Calculated properties

Calculations on the reaction O-H* + SbI3 → O-SbI2* + HI (first ligand exchange) on alpha-cristobalite SiO₂ (101) surface, single silanol coverage 4.9 /nm² (1.63 nm² cell) with transition-state theory on r²SCAN+rVV10 (remark: this method missed its lab check on barriers; a higher saddle may lie on the way; the products lie above the transition state) yield a log rate (base 10, s⁻¹ per free site) with the gas at 1 Torr as the initial state, at 100 °C of -1.9, a log rate (base 10, s⁻¹ per free site) with the gas at 1 Torr as the initial state, at 200 °C of -1.7, a log rate (base 10, s⁻¹ per free site) with the gas at 1 Torr as the initial state, at 300 °C of -1.5, a log rate (base 10, s⁻¹ per free site) with the gas at 1 Torr as the initial state, at 400 °C of -1.3, a log10 of the rate constant in s⁻¹ from the adsorbed state at 100 °C of 1.4 and a log10 of the rate constant in s⁻¹ from the adsorbed state at 200 °C of 3.6.